DFT results

tetragonal InMnSc2C in P4/mmm, No. 123 | r2SCAN | formation enthalpy: -0.60 eV per atom
hexagonal Ga3Pd2NiSc3 in P-62m, No. 189 | r2SCAN | formation enthalpy: -0.82 eV per atom
monoclinic CmTiO4 in P2/c, No. 13 | r2SCAN | formation enthalpy: -3.12 eV per atom
krauskopfite (BaSi2O4(OH)2·2H2O) | r2SCAN | formation enthalpy: -2.05 eV per atom
orthorhombic Au6Pd5Cr in Immm, No. 71 | r2SCAN | formation enthalpy: -0.12 eV per atom
tetragonal GaAgCoLa2 in P4/mmm, No. 123 | r2SCAN | formation enthalpy: -0.26 eV per atom
cubic SnCuIrHf in F-43m, No. 216 | r2SCAN | formation enthalpy: -0.49 eV per atom
tetragonal Ag2Eu3 in P4/mbm, No. 127 | r2SCAN | formation enthalpy: -0.25 eV per atom
Li3PaZr2S6 in C2/m | r2SCAN | formation enthalpy: -1.74 eV per atom
hexagonal SnMnZr in P6_3/mmc, No. 194 | r2SCAN | formation enthalpy: -0.39 eV per atom
post-perovskite NiNaF3 | r2SCAN+U | formation enthalpy: -2.60 eV per atom
triclinic Au4CuPd7 in P-1, No. 2 | r2SCAN | formation enthalpy: -0.08 eV per atom
BaBi3 in Pm-3m | r2SCAN+rVV10 | formation enthalpy: -0.56 eV per atom
Ag2CdSnBr6 in R3 | r2SCAN+rVV10 | formation enthalpy: -0.70 eV per atom
monoclinic Mg3K2Br8 in C2/m, No. 12 | r2SCAN+rVV10 | formation enthalpy: -1.78 eV per atom
triclinic Co2Sr2O5 in P1, No. 1 | r2SCAN+U | formation enthalpy: -2.09 eV per atom
cubic Be22Re in Fd-3m, No. 227 | r2SCAN | formation enthalpy: -0.07 eV per atom
orthorhombic AlGaCu2Sr2O7 in Ima2, No. 46 | r2SCAN+U | formation enthalpy: -2.27 eV per atom
orthorhombic Cs3PO3F2 in Fmm2, No. 42 | r2SCAN | formation enthalpy: -2.66 eV per atom
Co2VTe6 in C2/m | r2SCAN+rVV10 | formation enthalpy: -0.23 eV per atom
LaAg2In in Fm-3m | r2SCAN | formation enthalpy: -0.40 eV per atom
monoclinic C12H12Br4N2O4 in C2/c, No. 15 | r2SCAN+rVV10 | formation enthalpy: -0.23 eV per atom
orthorhombic PtNi3Co4 in Pmma, No. 51 | r2SCAN | formation enthalpy: -0.04 eV per atom
orthorhombic AuSr2 in Pnma, No. 62 | r2SCAN | formation enthalpy: -0.55 eV per atom
hexagonal AlGaZn4Pd2 in P-6m2, No. 187 | r2SCAN | formation enthalpy: -0.38 eV per atom
monoclinic CoO5S in C2/c, No. 15 | r2SCAN+U | formation enthalpy: -1.12 eV per atom
tetragonal Sn5La8S in I-4, No. 82 | r2SCAN | formation enthalpy: -1.06 eV per atom
rhombohedral LuGdBa3S6 in R-3c, No. 167 | r2SCAN+rVV10 | formation enthalpy: -2.48 eV per atom
triclinic C11H9ClN4OS2 in P-1, No. 2 | r2SCAN+rVV10 | formation enthalpy: -0.01 eV per atom
orthorhombic Bi5Y in Cmmm, No. 65 | r2SCAN+rVV10 | formation enthalpy: -0.23 eV per atom
Ni3Pd2Se8 in C2/m | r2SCAN | formation enthalpy: -0.28 eV per atom
triclinic CoN4H10S2O8 in P-1, No. 2 | r2SCAN+U+rVV10 | formation enthalpy: -0.90 eV per atom